First-principles data

monoclinic HfO2, Y(Hf)-La(Hf) associate, charge -1, spin 1/2, about C1 symmetry, nucleus: Hf with 7 O at 2.01 to 2.33 Å, 2.06 Å from the atom with the most spin; DD-PBE0 on HSE06 geometries (remark: this charge is never the stable one; the isotropic part lacks core polarization); ¹⁷⁷Hf Fermi contact hyperfine interaction -24.3 MHz; ¹⁷⁷Hf anisotropic hyperfine parameter b (A∥ = a + 2b) -1.06 MHz